{"formula": "orthorhombic Cu2HgSiSe4", "sg": "Pmn21, #31", "case": "Bi substituting for Cu (Bi_Cu), site fraction 1/8", "xc": "r2SCAN+D3(BJ)", "substitution energy E_sub [eV]": 2.1}
{"formula": "PdAsO4", "sg": "I41md", "xc": "PBEsol", "remark": "without LO-TO splitting", "ω_max(Γ) [cm⁻¹]": 678}
{"formula": "rhombohedral Mg3Pd3In", "sg": "R-3m, #166", "case": "Fe substituting for Pd (Fe_Pd), site fraction 1/12", "xc": "PET-OMat-S (machine-learned potential)", "substitution energy E_sub [eV]": 2.2}
{"formula": "trigonal Mg3Ag2Ga4Al2", "sg": "P-3m1, #164", "xc": "BEEF-vdW", "DOS near EF (about ±0.4 eV) [states/eV per atom]": 0.281}